formula; case; method; remark; result
the reaction cyclo[CH2CH2CHCHCH]* → CpH* + H* on Ru(10-11); -; r2SCAN+rVV10//rev-vdW-DF2; the same calculation in rev-vdW-DF2 missed its lab check; energy barrier for the surface reaction from the adsorbed initial state 0.13 eV
Si(100) 2×1 with both atoms of every dimer bearing one Cl; etch step Cl2(g) → Cl (held as an anion, near the surface but with no covalent bond to it) + Cl (on the site's own Si and its neighbour Si), with the surface's Si-Si (the named bond) parted (the first reaction of Cl2 near the Si-Si dimer bond of (*Si)2(*SiCl)SiCl), 1.18 nm² cell; HSE06-D3(BJ)//r2SCAN+rVV10; not checked against measurements; "pre-reaction adsorption energy, negative for a bound state -0.19 eV; reaction energy from the separated reactants to the product -0.04 eV"
monoclinic (P21/c) Hf0.5Zr0.5O2 with Gd on 6.25% of the cation sites and compensating vacancies on 1.56% of the O sites; clamped to the polar phase's (001) plane at +2% biaxial strain, in its own lowest orientation, one quasi-random Hf15Zr15Gd2O63 cell; DFT-LDA; not checked against measurements; "average low-frequency dielectric constant at constant strain 18.1; static out-of-plane κ at fixed strain, long and twofold axes in the film plane 20.4; mean electronic dielectric constant 5.04; lowest principal low-frequency permittivity at constant strain, electronic plus ionic 15.6; middle principal static relative permittivity at fixed strain 18.3; largest principal static dielectric constant at fixed strain 20.4"
dissociative electron attachment to gas-phase BF3(OH2) producing BF3⁻ and H2O; -; PBE0-D3(BJ)//ωB97X-D3(BJ); not checked against measurements; thermochemical threshold Eth(0 K) 0.76 eV